{"compound": "chalcopyrite AgGaSe2", "space_group": "I-42d", "method": "r2SCAN", "incompressibility [GPa]": 58, "measured": "bulk modulus 65 GPa (chalcopyrite)"}
{"compound": "CaMoO4", "space_group": "#141", "system": "Nb_Mo defect, 1-in-6 replacement", "method": "TASK", "total spin magnetic moment of the cell [Bohr magnetons]": 1, "largest local magnetic moment (spin contribution) [Bohr magnetons]": 0.215}
{"compound": "Nb2MoGa2", "space_group": "P4/mbm", "system": "(100) surface, 10.1 Å film", "method": "HSE06", "remark": "doubtful: it includes the strain energy of another functional's geometry", "surface formation energy [J/m^2]": 2.7}
{"compound": "(001)-oriented HfPt2 surface", "space_group": "#139", "system": "13.0 Å slab", "method": "HSE06", "remark": "doubtful: it includes the strain energy of another functional's geometry", "surface formation energy [J/m^2]": 1.7}
{"compound": "ScZn2Ga2", "space_group": "I4/mmm", "system": "(100) surface, 7.8 Å film", "method": "r2SCAN", "work function Φ [eV]": 4.3}
{"compound": "CuAl5", "space_group": "P-3m1", "system": "Mn substituting for Cu, 1 in 4", "method": "rev-vdW-DF2", "remark": "doubtful: it includes the strain energy of another functional's geometry", "substitution energy [eV]": 0.1}
{"compound": "HfS2Te2Zr", "space_group": "#10", "system": "two-dimensional crystal, 1L", "method": "HSE06+D3(BJ)", "remark": "doubtful: the run may have ended in a false, metastable or unconverged electronic or spin state", "calculated bandgap [eV]": 0.0}
{"compound": "Br6CsLiTe", "space_group": "#149", "method": "HSE06", "formation energy [eV atom⁻¹]": -1.1}